Computed values

ordered Zr0.5Ti0.5GeSi in C2/m; r²SCAN; enthalpy of formation -0.25 eV atom⁻¹
KN3 in P4/mmm; r²SCAN; calculated direct band gap 4.051 eV
SrCd2Bi2 in P-3m1; HSE; average volume per atom 32.8 Å³/atom
4H-GaSe, ε_[11-20] = +1%, uniaxial; r2SCAN+D3(BJ) (remark: without LO-TO splitting); maximum zone-center phonon frequency (no LO-TO splitting) 309 cm-1 [experimental value: unstrained GaSe (ε, P-6m2): highest zone-centre phonon 308 cm⁻¹ (298 K, A1' mode, Raman)]